amorphous InGaZnO4 (cooled at 270 K/ps), O atom (bonded to 1 In, 1 Ga and 1 Zn; 3.60 Å from the defect) at an O vacancy (charge 0; the missing O was bonded to 2 In and 1 Zn; nearest metals Zn at 1.7 Å, In at 1.8 Å, In at 2.3 Å, Ga at 3.2 Å and Ga at 3.2 Å) by r2SCAN (remark: not checked against measurements; a learned potential made the glass; with the core hole its sign may differ) → initial-state O 1s binding-energy shift (relative to its element's mean in the defect-free film) -0.19 eV, initial-state O 1s binding-energy shift (relative to the same atom without the defect) 0.06 eV
amorphous SiO2 surface with 4.1 OH groups per nm², band of the symmetric Si-Cl stretch of Cl bonded to Si (mixed with the skeletal bend at SiH bonded to two Cl and O; one mode per cell) at the reacting site before the step O-SiHCl2* + H2O → O-SiHCl(OH)* + HCl (earlier: SiHCl3 binds at O-H and loses Cl as HCl), simulation cell of 1.5 nm² by r²SCAN+rVV10 (remark: one small patch, and a learned potential made the glass) → mean length of the stretching bonds 2.051 Å, Cartesian force constant between the bond's two atoms (along the bond) 14.2 eV/Å²